First-principles data

Crystal	Symmetry	Theory	Remark	Result	measured
BaCoGaGe2	I4mm, No. 107	r2SCAN meta-GGA	-	largest atomic moment 1.30 μB; magnetisation 0.00 T; size of the spin polarisation at Fermi level 0.00 %; lead of parallel spins over the best other order -22 meV per magnetic atom	-
CuPd(HCO3)(NO3)3	P21	r2SCAN+U+rVV10	-	largest atomic moment 0.72 μB; magnetisation 0.00 T; lead of parallel spins over the best other order -1 meV per magnetic atom	-
CoPd	R-3m, No. 166	r2SCAN meta-GGA	-	largest atomic moment 2.09 μB; magnetisation 1.00 T; size of the spin polarisation at Fermi level 68 %; lead of parallel spins over the best other order 15 meV per magnetic atom	CoPd (phase not stated): ordered moment 1.97 μB (for Co, neutron diffraction), saturation moment per atom 1.16 μB
AlNbMoO6	Cmmm, No. 65	r2SCAN+rVV10	-	largest atomic moment 0.44 μB; magnetisation 0.00 T; lead of parallel spins over the best other order -8 meV per magnetic atom	-
AgNiAlCl6	R3	r2SCAN meta-GGA	the magnetic order is undecided	largest atomic moment 1.61 μB; magnetisation 0.11 T; lead of parallel spins over the best other order 0.0 meV per magnetic atom	-
Sc3Hf6Co8	I4/mmm, No. 139	r2SCAN meta-GGA	-	largest atomic moment 1.40 μB; magnetisation 0.29 T; size of the spin polarisation at Fermi level 67 %; lead of parallel spins over the best other order 6 meV per magnetic atom	-
Ni2Pt	Amm2, No. 38	r2SCAN meta-GGA	the magnetic order is undecided	largest atomic moment 0.93 μB; magnetisation 0.58 T; size of the spin polarisation at Fermi level 66 %; lead of parallel spins over the best other order 3 meV per magnetic atom	-
B-phase VO2	-	r2SCAN+U	-	largest atomic moment 1.06 μB; magnetisation 0.34 T; size of the spin polarisation at Fermi level 100 %; lead of parallel spins over the best other order 7 meV per magnetic atom	-
Gd3AlO	Pm-3m	r2SCAN meta-GGA	-	largest atomic moment 7.02 μB; magnetisation 0.00 T; size of the spin polarisation at Fermi level 0.00 %; lead of parallel spins over the best other order -17 meV per magnetic atom	-
MgNiO2	P4/mmm, No. 123	HSE06 hybrid DFT	-	largest atomic moment 1.67 μB; magnetisation 0.00 T; lead of parallel spins over the best other order -126 meV per magnetic atom	-
TiNbN2	P63/mmc, No. 194	r2SCAN meta-GGA	the magnetic order is undecided	largest atomic moment 0.11 μB; magnetisation 0.05 T; size of the spin polarisation at Fermi level 2 %; lead of parallel spins over the best other order 1 meV per magnetic atom	-
Cu16Ta3Nb12WO48	P2, No. 3	r2SCAN meta-GGA	-	largest atomic moment 0.06 μB; magnetisation 0.01 T; size of the spin polarisation at Fermi level 82 %; lead of parallel spins over the best other order 6 meV per magnetic atom	-
V11Se16	P-1, No. 2	GGA-PBEsol	the magnetic order is undecided	largest atomic moment 1.47 μB; magnetisation 0.03 T; size of the spin polarisation at Fermi level 3 %; lead of parallel spins over the best other order -25 meV per magnetic atom	-
SrCe2O4	Pnma	r2SCAN meta-GGA	the magnetic order is undecided	largest atomic moment 0.92 μB; magnetisation 0.21 T; lead of parallel spins over the best other order 1 meV per magnetic atom	-
VFeSb	F-43m, No. 216	r2SCAN+rVV10	-	largest atomic moment 1.57 μB; magnetisation 0.00 T; size of the spin polarisation at Fermi level 100 %	-
Sc2Fe3Co	R-3m, No. 166	r2SCAN meta-GGA	-	largest atomic moment 2.62 μB; magnetisation 0.91 T; size of the spin polarisation at Fermi level 19 %; lead of parallel spins over the best other order 202 meV per magnetic atom	-
ScFeSi	Pnma, No. 62	r2SCAN meta-GGA	-	largest atomic moment 2.43 μB; magnetisation 0.00 T; size of the spin polarisation at Fermi level 0.00 %; lead of parallel spins over the best other order -38 meV per magnetic atom	-
Ni7Pt	R-3m, No. 166	r2SCAN meta-GGA	the magnetic order is undecided	largest atomic moment 0.95 μB; magnetisation 0.00 T; size of the spin polarisation at Fermi level 0.00 %; lead of parallel spins over the best other order 0.0 meV per magnetic atom	-
Sr2MnTiO6	P4/mmm, No. 123	GGA-PBEsol	-	largest atomic moment 2.22 μB; magnetisation 0.00 T; lead of parallel spins over the best other order -112 meV per magnetic atom	-
Sr24MoSi7O7N	P1, No. 1	r2SCAN+rVV10	-	largest atomic moment 3.10 μB; magnetisation 0.03 T	-
LaCoGe	P4/nmm, No. 129	r2SCAN meta-GGA	-	largest atomic moment 1.48 μB; magnetisation 0.00 T; size of the spin polarisation at Fermi level 0.00 %; lead of parallel spins over the best other order -38 meV per magnetic atom	-
Co3Cu2Si	P21/m, No. 11	r2SCAN meta-GGA	the magnetic order is undecided	largest atomic moment 2.02 μB; magnetisation 0.80 T; size of the spin polarisation at Fermi level 42 %; lead of parallel spins over the best other order 0.0 meV per magnetic atom	-
Gd7TiTa8O32	C2, No. 5	r2SCAN meta-GGA	the magnetic order is undecided	largest atomic moment 6.87 μB; magnetisation 0.12 T; lead of parallel spins over the best other order -1 meV per magnetic atom	-
Cu3AuO4	P-6m2, No. 187	r2SCAN meta-GGA	-	largest atomic moment 0.92 μB; magnetisation 0.46 T; size of the spin polarisation at Fermi level 24 %; lead of parallel spins over the best other order 9 meV per magnetic atom	-